DFT results

Sr2FeZnO6 [Fm-3m], pressurized to 3 GPa; HSE06 hybrid DFT; largest local spin magnetic moment μ_spin: 2.692 μ_B
Cs4CrSe4 [I-42m]; HSE03; largest local spin magnetic moment μ_spin: 2.408 μ_B
Gd2Mn2O7 [C2/m], uniaxial ε_[100] = -3.6%, ε⊥ = 0; HSE06 hybrid DFT; largest local spin magnetic moment μ_spin: 6.863 μ_B
Cs2MoI3Br3 [P-3m1], under biaxial strain of +1% in the (0001) plane; HSE06 hybrid DFT; largest local spin magnetic moment μ_spin: 1.803 μ_B